Calculated properties

| Formula | Space group | Functional | Theoretical min. direct gap [eV] | Theoretical band gap with SOC [eV] | Mass per unit volume [g/cm^3] | Energy above the convex hull of competing phases [meV per atom] |
|---|---|---|---|---|---|---|
| Al2SeO6 | P4_2/mnm, no. 136 | DFT-HSE06 | 3.77 | 3.77 | 4.80 | 58 |